Simulation summary

With SevenNet-l3i5 (machine-learned potential), we obtain for orthorhombic VTiGe₄ (#22) a bulk modulus of 113 GPa.
With rigid-ion Morse (force field), we obtain for Co2TiSnO6 (R3) a bulk modulus of 148 GPa.
Calculations on monoclinic GaIn₃Sb₃P (#6) with MACE-MPA-0 (machine-learned potential) yield a bulk modulus of 46 GPa.
With DFT-PBE, we obtain for monoclinic NaCuO₂ (sodium cuprate(III)) (#12) a bulk modulus of 63 GPa.